Q: What does rSCAN give for L12 TaRh₃ [Pm-3m] (+2.25% shear strain between [110] and [001])?
A: The density of states within about 0.2 eV of the Fermi level is 0.511 states/eV per atom, the mean Fermi velocity is 5.464 10⁵ m/s, the energy relative to the unstrained cell is 4.666 meV/atom and the shear stress is 4.473 GPa.